surface-bound HCl on (001)-oriented, Mo/N-terminated beta-phase Mo<sub>2</sub>N
functional: rev-vdW-DF2
remark: this method missed its lab check; some starts fell apart, so it may be short-lived
E<sub>ads</sub> (negative if bound): -0.44 eV

AlEt3 adsorbed on Si0.5Ge0.5(100), with OH on each dimer's Si and H on its Ge, on alternate sides of the row, coverage 0.82 per nm², intact
functional: ωB97M-V//r2SCAN+rVV10
remark: not checked against measurements; one random arrangement of the alloy; counts from the monomer, though the vapour can be largely dimers; at best metastable, as a reacted form is lower in r2SCAN+rVV10
adsorption energy E<sub>ads</sub> (negative = exothermic): -1.56 eV

CH4 adsorbed on bare β-Ga2O3(010), coverage 0.73 per nm², intact
functional: ωB97M-V//r2SCAN+rVV10
remark: the surface is metastable, as it has a lower form
adsorption energy E<sub>ads</sub> (negative = exothermic): -0.36 eV

atomic N adsorbed on amorphous HfO2 with 6.7 F per nm², 0.84 adsorbates per nm²
functional: HSE06-D3//r2SCAN+rVV10
remark: not checked against measurements; one small patch, and a learned potential made the glass; the surface is metastable, as it has a lower form; a bond of the surface opens
adsorption energy E<sub>ads</sub> (negative = exothermic): -1.71 eV
adsorption energy relative to ½ N<sub>2</sub>: 3.20 eV